DFT results

Calculations on AgZnVS4 in I-4, #82 with PET-OMAD-S (machine-learned potential) yield a volume per atom of 21.8 A^3/atom.
With DFT-r2SCAN, we obtain for Al4NAsSb2 in R3m, #160 a volume per atom of 22.7 A^3/atom.
With r2SCAN+rVV10, we obtain for MnNi2O6 in P-31m, #162 a magnetic moment per atom of 0.33 μB per atom.
Calculations on BaPtAu4 in Cmmm, #65 with DFT-HSE06 yield a volume per atom of 21.6 A^3/atom.